Simulation summary

compound  symmetry  system  functional  E_f [eV]
PbSb2O6-type SrSb2O6  P-31m  neutral O vacancy, O-rich  DFT (r2SCAN)  4.05
ScBa2O4  I4/mmm  neutral oxygen vacancy defect, 4e (0, 0, 0.16), O-rich environment  DFT (r2SCAN)  -0.04